{"compound": "rubidium hydride RbH", "space_group": "P63/mmc, no. 194", "method": "AM05", "static dielectric constant κ": 8.1}
{"compound": "Mg2YCu2 intermetallic", "space_group": "I4/mmm, no. 139", "system": "constrained to the Mg2YPd2 lattice", "method": "HSE06", "calculated band gap [eV]": 0.00}
{"compound": "magnesium carbide MgC2", "space_group": "P42/mnm, no. 136", "system": "ε_biax = +1.6% in the (110) plane", "method": "LDA", "remark": "without LO-TO splitting", "highest-frequency Γ mode without LO–TO splitting [cm⁻¹]": 1967}
{"compound": "barium aluminum tantalum oxide Ba2AlTaO6", "space_group": "Fm-3m, no. 225", "method": "SevenNet-l3i5 (machine-learned potential)", "lowest zone-center optical phonon frequency (negative if imaginary) [cm⁻¹]": 131.9}
{"compound": "niobium arsenide NbAs", "space_group": "I41md, no. 109", "system": "ε_biax = -2.4% in the (100) plane", "method": "PET-MAD-S 1.6 (machine-learned potential)", "E(ε) − E(0) [meV/atom]": 15.08, "mean in-plane stress σ_∥ (positive = tensile) [GPa]": -6.014}
{"compound": "Sc3AlN", "space_group": "Pm-3m", "method": "GGA-PBEsol", "remark": "without LO-TO splitting", "highest-frequency Γ mode without LO–TO splitting [cm⁻¹]": 516}
{"compound": "Mg3PBrI2", "space_group": "Pm, no. 6", "method": "MACE-MPA-0+D3(BJ) (machine-learned potential)", "remark": "without LO-TO splitting", "highest-frequency Γ mode without LO–TO splitting [cm⁻¹]": 410}
{"compound": "MgAgAl4 intermetallic", "space_group": "C2/m, no. 12", "system": "ε_biax = +1.6% in the (001) plane", "method": "vdW-DF", "average volume per atom [A^3/atom]": 18.6}
{"compound": "LiCuHgSnS4", "space_group": "I-4, no. 82", "method": "MACE-MPA-0 (machine-learned potential)", "second-order elastic constant C44 [GPa]": 26.50, "ν_VRH": 0.316, "longitudinal acoustic velocity (polycrystalline average) [km/s]": 3.787, "transverse wave speed c_T in a polycrystalline solid [km/s]": 1.962, "Debye temperature from elastic constants [K]": 230.9}
{"compound": "BCl", "space_group": "P42/nmc", "system": "at 1.5 GPa", "method": "r²SCAN", "calculated band gap [eV]": 3.24}
{"compound": "strontium calcium oxide SrCa2O3", "space_group": "P-3m1, no. 164", "method": "GGA-PBEsol", "incompressibility [GPa]": 107}
{"compound": "Ti4RuPd intermetallic", "space_group": "P4/mmm, no. 123", "method": "GGA-PBEsol", "in-plane ρ_0 × λ (⊥ c) [10⁻¹⁶ Ω m²]": 10.74, "ρ_0λ along c [10⁻¹⁶ Ω m²]": 16.05, "ν_VRH": 0.292, "longitudinal acoustic velocity (polycrystalline average) [km/s]": 6.134, "transverse wave speed c_T in a polycrystalline solid [km/s]": 3.327, "Debye temperature from elastic constants [K]": 447.1}
{"compound": "Si3Ge2Sn", "space_group": "I-4m2", "method": "GFN1-xTB (tight binding)", "average volume per atom [A^3/atom]": 24.1}
{"compound": "CaMnF6", "space_group": "R-3", "system": "+1.5% biaxial strain in the (0001) plane, other dimensions held", "method": "HSE06", "maximum local spin moment [μB]": 2.645}
{"compound": "cubic perovskite BaMoO3", "space_group": "Pm-3m, no. 221", "method": "SCAN", "average volume per atom [A^3/atom]": 13.1}
{"compound": "Pd4Pt4Ag intermetallic", "space_group": "I4/mmm, no. 139", "method": "rev-vdW-DF2", "remark": "doubtful: it includes the strain energy of another functional's geometry", "enthalpy of mixing ΔH_mix from the I4/mmm end members Pt8Ag and Pd8Ag [meV/atom]": -17.77}